DFT results

Formula, Space group, System, Functional, Remark, Result
Ti₃AlN₂ MAX phase, -, "neutral vacant titanium site (6-fold site), 48-site supercell", DFT-HSE06, -, N(E) within ~0.4 eV of EF 0.349 states/eV per atom
La₇In, No. 225, "neutral vacant lanthanum site (next to 2 In and 10 La), 32-site supercell", r2SCAN+SOC, -, N(E) within ~0.4 eV of EF 1.387 states/eV per atom
ZrCu2Sn, P63/mmc, -, SOGGA, -, N(E) within ~0.4 eV of EF 0.308 states/eV per atom
Nb₆RuIn, No. 200, -, mBEEF, -, N(E) within ~0.4 eV of EF 0.750 states/eV per atom
ZrTiSb₂, No. 4, "neutral interstitial titanium, 32-site supercell", DFT-r2SCAN, -, N(E) within ~0.4 eV of EF 0.582 states/eV per atom
Co₂FeSi, No. 225, "substitutional tin on the iron site, Sn doping level: 25%", DFT (LDA), -, N(E) within ~0.4 eV of EF 1.074 states/eV per atom; spin polarization near EF -51.13 %; net μ_spin per cell 14.26 Bohr magnetons; max. atomic spin moment ms 2.491 Bohr magnetons
Ba₂LaRuS₃O₃, No. 42, -, DFT-PBEsol, -, N(E) within ~0.4 eV of EF 0.444 states/eV per atom; spin polarization near EF 19.48 %; max. atomic spin moment ms 0.988 Bohr magnetons
Mg₃PdAl₃Sn₂, No. 189, -, DFT-r2SCAN, -, N(E) within ~0.4 eV of EF 0.225 states/eV per atom
Co₂ZrSi₂, No. 139, "substitutional gold on the silicon site, site fraction 1/10", AM05, -, N(E) within ~0.4 eV of EF 0.631 states/eV per atom
Sc₂AsSb, No. 123, -, MGGAC, -, N(E) within ~0.4 eV of EF 0.105 states/eV per atom
Ba₂SrIn, No. 99, "neutral vacant strontium site, 32-site supercell", DFT-PBEsol, -, N(E) within ~0.4 eV of EF 1.211 states/eV per atom
Fe₆AlGe, No. 123, "substitutional silicon on the germanium site, site fraction 1/4", DFT-PBEsol, -, N(E) within ~0.4 eV of EF 0.721 states/eV per atom; spin polarization near EF -42.47 %; net μ_spin per cell 52.85 Bohr magnetons; max. atomic spin moment ms 2.316 Bohr magnetons
MgAg₃ZnGa, No. 11, "neutral zinc on the gallium site, 36-site supercell", DFT-PBEsol, -, N(E) within ~0.4 eV of EF 0.268 states/eV per atom
RuRh₄Al₅, No. 123, "substitutional silver on the ruthenium site, site fraction 1/4", DFT-r2SCAN, -, N(E) within ~0.4 eV of EF 0.240 states/eV per atom
VFe₄Ga₃, No. 139, "substitutional zinc on the gallium site (site 2 of 2), site fraction 1/15", DFT-r2SCAN, doubtful, N(E) within ~0.4 eV of EF 0.799 states/eV per atom; spin polarization near EF -44.75 %; net μ_spin per cell 33.17 Bohr magnetons; max. atomic spin moment ms 2.123 Bohr magnetons
AlB2-type YB₂, No. 191, -, mBEEF, -, N(E) within ~0.4 eV of EF 0.281 states/eV per atom
Y₅InGa₂, No. 69, -, MS-B86bl, -, N(E) within ~0.4 eV of EF 0.943 states/eV per atom
La₅InTe₄, No. 87, "neutral vacant lanthanum site (next to 1 In and 5 Te), 30-site supercell", DFT-PBEsol, -, N(E) within ~0.4 eV of EF 0.557 states/eV per atom
Ti₂NbMo₃N₆, No. 146, "substitutional zirconium on the titanium site (site 1 of 2), site fraction 1/8", WC, -, N(E) within ~0.4 eV of EF 0.354 states/eV per atom
Ti₂Nb₈Ge₃Si₃, No. 1, "neutral germanium on the niobium site (site 2 of 4), 32-site supercell", DFT-HSE06, -, N(E) within ~0.4 eV of EF 0.459 states/eV per atom
TiAgAl₃, No. 160, -, DFT-r2SCAN, -, N(E) within ~0.4 eV of EF 0.530 states/eV per atom
CaCuO₂, No. 123, "substitutional scandium on the copper site, site fraction 1/8", SOGGA, -, N(E) within ~0.4 eV of EF 0.155 states/eV per atom
V₆Cr₅Al, No. 71, -, mBEEF, -, N(E) within ~0.4 eV of EF 0.864 states/eV per atom
CaPdSn, No. 157, "substitutional copper on the palladium site (next to 6 Ca and 3 Sn), site fraction 1/9", SOGGA, -, N(E) within ~0.4 eV of EF 0.514 states/eV per atom